DFT results

| Formula | Space group | System | Method | Remark | Result |
|---|---|---|---|---|---|
| amorphous SiBCN with 8 at.% H (Si28B24N54C8H10 model) | - | one CO molecule, lowest-energy interstitial site of one cell, centre 2.75 Å from the nearest pristine host atom, shortest contact with the host C···Si 2.05 Å | rev-vdW-DF2 on r²SCAN+rVV10 geometries | not checked against measurements; the glass is a bond-switching model; bonds of the glass change; for the intact gas, which may also react with the glass; counted from a lower form of the glass | E_sol (vs. free gas, < 0 if bound) -0.62 eV |
| titanium aluminum carbide (Ti2AlC) | P6_3/mmc | Co_C | PBEsol on r²SCAN geometries | not checked against measurements | solution energy of Co relative to bulk Co and diamond 5.18 eV |
| molybdenum interstitial in amorphous TiO2 | - | charge q = +4, EF − E_VBM = Eg/2, mean of the per-cell minimum-energy sites | PBEsol on r²SCAN geometries | not checked against measurements; a learned potential made the glass; charge or spin leaves the guest in some cells; an electronic state is unsure | heat of solution relative to bulk Mo -3.28 eV; solution energy relative to an isolated Mo atom -10.39 eV |
| ZrN | Fm-3m | Zn on N's site | optB86b-vdW on r²SCAN geometries | not checked against measurements | heat of solution of zinc (references: bulk Zn, N2) 6.62 eV |